First-principles data

We ran GFN1-xTB (tight binding) on AgCu8 (P-31m) and found that its total energy with respect to the I4/mmm structure is -22.51 meV per atom. When GaBN2 (P3m1) is calculated with PET-OMat-S (machine-learned potential), the V/N is 8.8 A^3/atom. We ran LDA (VWN) on cubic N1 Nb1 (Fm-3m) (remark: doubtful) and found that its density of states within about 0.2 eV of the Fermi energy is 0.453 states/eV per atom. We ran PBEsol on Mg2Ni (Fm-3m) and found that its bulk modulus is 57 GPa.